Calculations on BiTe (Fm-3m, #225) with DFT (PBEsol) yield a N(E) within ~0.2 eV of EF of 0.766 states/eV per atom, a mean carrier speed at the Fermi energy of 12.16 10⁵ m/s, a stiffness matrix element C11 of 120.9 GPa, a stiffness matrix element C12 of 21.73 GPa and a stiffness matrix element C44 of -1.10 GPa.
Calculations on KRbPdO2 (C2/m, #12) with DFT (PBEsol) yield a formation energy from the elements of -1.0 eV/atom.